First-principles data

PBEsol gives YAuZnAl2 (I4mm) a phonon-limited resistivity at 300 K of 14.9 μΩ cm.
PBEsol gives Nb3Mo5 (P4mm, no. 99) a phonon-limited resistivity at 300 K of 5.4 μΩ cm.
PBEsol gives WRhPtNi (I-4m2) a phonon-limited resistivity at 300 K of 12.4 μΩ cm.
PBEsol gives Mg3La (P63/mmc) a phonon-limited resistivity at 300 K of 115.3 μΩ cm.
PBEsol predicts that SrScAs (P4/nmm) (remark: doubtful) has a phonon-limited resistivity at 300 K of 63.9 μΩ cm.
PBEsol predicts that VW3N4 (Amm2, no. 38) (cell parameters taken from TaW3N4) has a phonon-limited resistivity at 300 K of 25.5 μΩ cm.
r²SCAN gives ScHfZn4 (P4/mmm, no. 123) a phonon-limited resistivity at 300 K of 17.7 μΩ cm.
PBEsol predicts that Hf4AgC2S (P-6m2, no. 187) has a phonon-limited resistivity at 300 K of 44.2 μΩ cm.